DFT results

Zn6CdTe7 (#160) | GAM (remark: doubtful: it includes the strain energy of another functional's geometry) | formation energy per atom -0.3 eV atom⁻¹
ordered Mg0.5Cd0.25Zn0.25Se (#160) | PBEsol | formation energy per atom -0.8 eV atom⁻¹
Sr2BN2Cl (#166) | LDA (remark: doubtful: it includes the strain energy of another functional's geometry) | formation energy per atom -1.7 eV atom⁻¹
AlB3P2As2 (P3m1) | PBEsol | formation energy per atom -0.1 eV atom⁻¹
In3Al3P5Bi (#156) | r2SCAN | formation energy per atom -0.4 eV atom⁻¹
Rh7Ti (#225) | r²SCAN+SOC | formation energy per atom -0.4 eV atom⁻¹
Zr2W2C3 (Imm2) | r2SCAN | formation energy per atom -0.4 eV atom⁻¹
SnZr4C2Sb (#187) | mBEEF | formation energy per atom -0.9 eV atom⁻¹
ordered WS1.25Se0.75 (#6) | optB88-vdW (remark: doubtful: it includes the strain energy of another functional's geometry) | formation energy per atom -0.7 eV atom⁻¹
Cu3Pd (#194) | r²SCAN+rVV10 | formation energy per atom -0.1 eV atom⁻¹
Al2BiLaO6 (#44) | optB88-vdW | formation energy per atom -3.0 eV atom⁻¹
V2NbC (#63) | vdW-DF3-opt1 | formation energy per atom -0.4 eV atom⁻¹
InTlBa2Br5Cl (#1) | r²SCAN+SOC | formation energy per atom -1.9 eV atom⁻¹
NaInSeTe (I212121) | r2SCAN | formation energy per atom -0.9 eV atom⁻¹
Ta5Sc (#189) | HSE06 | formation energy per atom 0.3 eV atom⁻¹
MoGeO2 (#166) | HSE06 | formation energy per atom -1.1 eV atom⁻¹